Calculated properties

| Formula | Symmetry | Theory | Lowest zone-center optical phonon frequency (negative if imaginary) [cm-1] |
|---|---|---|---|
| AsB$_3$PSb | Cm | PET-OMat-S (machine-learned potential) | 148.8 |
| HfMoN2 | P4/mmm | r2SCAN meta-GGA | -144.3 |